Calculated properties

TiTaAl4 in I-4m2, no. 119, neutral Va(Al) center (next to 8 Al and 4 Ta), 24-atom cell, from the pure elements / PET-OMAD-S (machine-learned potential) / formation energy 1.73 eV
ZrSn3S7Se in P1, no. 1, neutral Se(i) center, 24-atom cell, from the pure elements / rVV10 / formation energy 1.22 eV